compound	functional	remark	result
cubic Pt (100)/rhombohedral LaCuO3 (01-12), coincidence cell 3	r2SCAN+rVV10	-	work of separation 3.15 J/m²; shortest distance across 2.02 Å; contact potential -0.520 eV
cubic AlSb (110)/orthorhombic Ba5Sb4 (201), coincidence cell 2	r2SCAN+rVV10	-	work of separation 0.996 J/m²; shortest distance across 2.65 Å; interface dipole 1.41 eV
Fd-3m LiGa(111) on R-3 Zn2SiO4(21-31)	r2SCAN+rVV10	this method failed a lab check: work of separation	work of separation 1.77 J/m²
hexagonal ZrB2 (11-20)/orthorhombic YAlO3 (001)	r2SCAN+rVV10	this method failed a lab check: work of separation	work of separation 3.24 J/m²